First-principles data

| crystal | symmetry | system | theory | remark | result |
|---|---|---|---|---|---|
| CdI2-type MgI2 | No. 164 | -1.6% biaxial strain in the (0001) plane | rVV10 | without LO-TO splitting | highest-frequency Γ mode without LO–TO splitting 258 cm⁻¹ |
| TaNbO5 | P2/m | +2.4% biaxial strain in the (001) plane | r2SCAN meta-GGA | doubtful | shortest O nearest-neighbour distance 1.801 Å |
| NbMo3N4 | No. 164 | - | DFT (PBE) | - | density of states within about 0.2 eV of the Fermi energy 0.460 states/eV per atom |
| CaMg2Sb2 | No. 164 | on the lattice of CaMg2Bi2 | SevenNet-l3i5 (machine-learned potential) | without LO-TO splitting | highest-frequency Γ mode without LO–TO splitting 197 cm⁻¹ |
| PtCu2Al | No. 166 | - | EAM (force field) | doubtful: it relaxed to a cell whose proportions differ from the given one's by over 8% | average volume per atom 13.4 A^3/atom |
| TeSO6 | No. 148 | at 3 GPa | HSE06@PBE | - | calculated energy gap 2.94 eV |
| Ir2B3 | C2/m | -1.5% uniaxial strain along [001] | r2SCAN meta-GGA | - | density of states within about 0.2 eV of the Fermi energy 0.285 states/eV per atom; strain energy 1.406 meV atom⁻¹; uniaxial stress (tension positive) -3.054 GPa |
| ZnSnO2 | P4mm | at 2 GPa | HSE03+SOC | - | calculated energy gap 1.63 eV |
| cuprostibite (Cu2Sb) | - | -1% uniaxial strain along [110] | DFT (PBEsol) | - | density of states within about 0.2 eV of the Fermi energy 0.286 states/eV per atom; strain energy 0.437 meV atom⁻¹; uniaxial stress (tension positive) -0.917 GPa |
| AuMnC2O6 | No. 148 | - | DFT-LDA | - | mass density 6.053 g/cc; mean nearest-neighbour (NN) spacing 1.469 Å; lattice constant a 4.741 Å; c lattice constant 15.72 Å; average of the 6 shortest interatomic distances from the Mn site 1.993 Å |
| PbSi3Ge4 | No. 115 | - | SCAN | doubtful: it includes the strain energy of another functional's geometry | formation energy from the elements 0.14 eV per atom |
| BiSbSTe2 | No. 8 | - | DFT (PBEsol) | - | calculated energy gap 0.29 eV |